At the DFT-r2SCAN level, HfNi4As2 [P4_2/mnm] shows a ratio of absorption cross-section to particle volume for a small sphere suspended in water at wavelengths of 400 to 700 nm of 17 μm²/μm³ and a ratio of absorption cross-section to particle volume for a small sphere suspended in water at wavelengths of 700 to 1350 nm of 6.6 μm²/μm³.
According to DFT-r2SCAN, Pt3Sb [I4/mmm] has a L* (CIELAB colour) of 84, a CIELAB red-green coordinate a* of -3, a b* (CIELAB color) of 1 and a chroma C* of 3.